Computed values

Crystal & Symmetry & Theory & Remark & Total energy with respect to the NiAs structure type [meV atom⁻¹] \\
\hline
MoN & P6_3mc & r²SCAN+rVV10 & doubtful: it includes the strain energy of another functional's geometry & 277.4 \\
zinc-blende GaAs & F-43m & WC & doubtful: it includes the strain energy of another functional's geometry & -274.5 \\